First-principles data

| crystal | space group | case | theory | remark | result |
|---|---|---|---|---|---|
| 4H-SiC | P63mc | Ga on Si's site next to vanadium (V, which isn't a vacancy) on Si's site, on the hexagonal site of Si and the quasi-cubic site of Si, net spin 1 μB at charge -1 and 2 μB at charge -2 | r2SCAN + one-dimensional multiphonon theory with HSE06 coupling | the pair isn't bound at some charges; such values missed their lab check badly, and real capture can be far faster | direct nonradiative multiphonon electron capture cross section at T = 300 K, initial charge state -1 3.1e-18 cm² |
| α-cristobalite SiO2(101) surface with a single-silanol density of 4.9 nm⁻² | - | reaction O-H* + Ir(EtCp)(cod) → O-Ir(cod)* + EtCpH (first ligand exchange; cod = 1,5-cyclooctadiene), 1.63 nm² slab cell | HSE06-D3(BJ)//r2SCAN+rVV10 | r2SCAN+rVV10 missed its lab check on barriers; the saddle may be that of another motion | reaction barrier, largest energy increase from a minimum to a saddle 1.57 eV; activation energy of the reverse step, largest rise from a minimum to a saddle 0.48 eV |
| h-BN | - | vacancy-H pair (V_N–H_i), using measured cell parameters, net charge 0 | r²SCAN | the vacancy's electrons may be shared out unevenly | atoms-in-molecules (AIM) charge of one boron atom 2.9 Å from the defect's center 2.22 e; atoms-in-molecules (AIM) charge of one nitrogen atom 2.9 Å from the defect's center -2.23 e; atoms-in-molecules (AIM) charge of one nitrogen atom 3.0 Å from the defect's center -2.23 e; atoms-in-molecules (AIM) charge of one nitrogen atom 3.1 Å from the defect's center -2.21 e; mean Bader charge on 2 N atoms at 3.2 Å from the defect centre -2.22 e; atoms-in-molecules (AIM) charge of one boron atom 3.4 Å from the defect's center 2.23 e |
| Ga_i near the a-Al2O3/a-InGa3Zn2O8 interface | - | 1.3 Å into the amorphous InGa3Zn2O8 from interface 1, bonded to 4 O at charge +3, bonded to 1 Ga + 3 O at charge +1 | HISS | one site in one model; shallow levels aren't counted; includes a wider rearrangement of the stack; the defect moves or rebonds away from this site | q for E_VBM ≤ EF ≤ E_CBM in a-InGa3Zn2O8 3 e |
| subsurface interstitial O under the Si/Ti-terminated TiSi(210) surface | - | axes b < c < a, the most weakly bound atom of an adsorbed layer of 10.3 O atoms/nm² (10 per cell), with the others left on the surface, most stable site 2.15 to 4.3 Å deep | BEEF-vdW on rescaled rev-vdW-DF2 geometries | the same calculation in rev-vdW-DF2 missed its lab check on pure metals | energy with respect to surface-adsorbed O 2.06 eV |
| one W atom adsorbed on the Ir(111) slab with an applied equibiaxial tensile strain of 3% | - | - | transition-state theory on PBEsol with r2SCAN+rVV10's prefactor | not checked against measurements | rate constant k_hop(25 °C) per path, easiest direction 4.1 s⁻¹; rate constant k_hop(100 °C) per path, easiest direction 980 s⁻¹; rate constant k_hop(250 °C) per path, easiest direction 510000 s⁻¹; rate constant k_hop(400 °C) per path, easiest direction 1.6e+07 s⁻¹ |
| amorphous In-Zn oxide (In:Zn = 5:1) | - | O atom (bonded to 4 In; 3.36 Å from the defect) at interstitial H (charge -1; as a hydroxyl; nearest metals In at 2.5 Å, In at 2.5 Å, In at 2.6 Å, In at 2.9 Å and In at 2.9 Å) | LAK on r2SCAN geometries | such values missed their lab check; a learned potential made the glass; the structure isn't a minimum in HSE06; it may ionize in a larger cell; metals trap two of the electrons, and in HSE06 such forms are almost never as stable as charge +1; includes a lasting rearrangement of the glass | ¹⁷O quadrupole coupling C_Q (eQV_zz/h) 2.50 MHz |
| the gas-phase protolysis Ti(CH3CH(CH3)O)4 + N2H4 → Ti(CH3CH(CH3)O)3(NH2NH) + CH3CH(CH3)OH | - | - | ωB97X-D3(BJ) | - | length of the reacting Ti–O bond in the first reactant 1.80 Å; Mayer bond order in reactant 1 of the Ti–O bond involved in the reaction 0.97; Hirshfeld charge q_Ti in reactant 1 0.60 e; reacting H-N bond distance in reactant 2 1.02 Å; BO_Mayer(H–N) of the reacting bond in reactant 2 0.99 |
| Cl substituting for Cu at the coincidence interface of Al-terminated θ-CuAl2(001) with two sheets of graphene | - | one solute atom per 1.08 nm², matched at 3:20 surface cells, rotated by 15°, graphene strained by 3.5% and -0.4% | r2SCAN+rVV10 | not checked against measurements; an idealized interface, with no sites tried inside the graphene | free-surface segregation energy from its most stable form, off the lattice sites beside an empty Cu site, in bulk CuAl2 (negative if bound) (solute on the CuAl2 fracture surface) -3.07 eV |
| the aqueous cleavage of the Si-H bond of SiH-H on an edge of a ten-atom cage cut from silicon and capped with H, as on a (100) face (a cluster model of silicon) by HF2⁻ | - | 3 further explicit waters, etchant at 1 mol/L, associative path | LC-ωPBE-D3(BJ)/SMD//B3LYP-D4 | this method missed its lab check | Gibbs energy of activation at 25 °C taken as the largest increase from the reactants or any preceding minimum 86.7 kJ/mol; log10 of the Eyring rate constant per bond (s⁻¹) at 25 °C and 1 M etchant -2.4 |
| tetragonal rutile SnO2 | - | substitutional Ag impurity at the Sn site, charge 0, spin 1/2, about C2h symmetry, nucleus: Ag with 6 O at 2.02 to 2.17 Å, part of the defect and with the most spin | HSE06 | - | atomic spin population (Voronoi partitioning) 0.339 electrons; s contribution to the site's PAW-sphere spin magnetisation -0.004 electrons; local p-channel spin population (PAW-sphere projection) -0.006 electrons; d-orbital spin population in the atom's PAW sphere 0.359 electrons; atomic f spin population ρf (PAW sphere) -0.001 electrons |
| product complex of the gas-phase ligand exchange TiHCpCl2 + AlH3 → TiH2CpCl + AlH2Cl | - | multiplicity = 1 | ωB97X-D3(BJ) | - | d(Al–Cl) for the bond formed by the reaction 2.12 Å; Al–Cl Mayer BO (bond made in the reaction) 1.10 |
| F-covered GaAs(110) at a coverage of 11.8 F atoms/nm², starting from the clean surface | - | lateral cell area of 1.35 nm² | r2SCAN+rVV10 | a rebuilt layer, which a real surface needn't reach; this method missed its lab check on level shifts | change in the vacuum level from the unmodified surface, with potentials aligned deep in the slab 1.74 eV |
| dissociative electron capture by gaseous LaCl2(NiPr2) to form the LaCl2⁻ anion and neutral NiPr2 | - | - | PBE0-D3(BJ)//ωB97X-D3(BJ) | not checked against measurements | thermochemical reaction threshold ΔE(0 K) 2.54 eV |
| wurtzite BeO | P63mc | Mg migration by the vacancy mechanism, path: the lowest for long-range travel within one plane, on Be's site, paired with a vacancy of Be, charge -2 | HSE06 | a rival form or path lies close; not checked against measurements | migration volume (positive if pressure raises the barrier) 0.1 Å3; ∂Em/∂ε_biax in the (001) plane, tensile strain positive 33 meV/%; smallest signed change in migration barrier per unit tensile strain over all orientations, uniaxial stress along [100] -19 meV/%; max. dE_m/dε over orientations (uniaxial stress ∥ [100], tensile ε > 0) 75 meV/% |
| unfunctionalized ZrN(100) | - | ordered monolayer of the amine C4H11N (R-NH2 → RNH2*, R = butyl), coverage 4.77 molecules nm⁻², 1 per surface cell | optB88-vdW on rev-vdW-DF2 geometries | not checked against measurements | grafting energy per molecule from the vapour onto the ungrafted surface (favourable when negative) -1.36 eV |